TiSi(210) slab, Si/Ti-terminated, with Si substituted for one Ti atom 0.8 Å below the surface (axis convention b < c < a) was studied in RPBE on rescaled rev-vdW-DF2 geometries (remark: the same calculation in rev-vdW-DF2 missed its lab check on pure metals), where its substitution energy of Si for Ti relative to bulk Si and bulk Ti equals 2.80 eV and its solute segregation energy (zero at the corresponding site 5.1 Å deep, negative where this site is more stable) equals -1.01 eV.
Within RPBE on rescaled rev-vdW-DF2 geometries, Sc substituting for one Si atom 5.1 Å below the Si-terminated (021) surface of TiSi2 in the C49 structure (axes a < c < b) (remark: the same calculation in rev-vdW-DF2 missed its lab check on pure metals; the real surface would probably be partly covered by its own adatoms) is found to have a substitution energy of Sc for Si relative to bulk Sc and bulk Si of 1.39 eV.